Computed values

Calculations on the band of the O-H stretch of weakly hydrogen-bonded OH bonded to Si and Y (one mode per cell) at the reacting site after the step Y-O-H* + HfCl4 → Y-O-HfCl3* + HCl (earlier: YCp3 binds at O-H and loses Cp as CpH, then H2O replaces the grafted group's Cp with OH, releasing CpH (twice)) on alpha-cristobalite SiO2 (101) surface carrying 4.9 × 10¹⁴ single silanols/cm² (cell covering 1.6 square nanometres) with rev-vdW-DF2 (remark: not checked against measurements; one OH had gained or lost an atom beforehand, which the equation doesn't show; the product may have lower forms) yield an out-of-plane IR intensity per cell of 220 km/mol.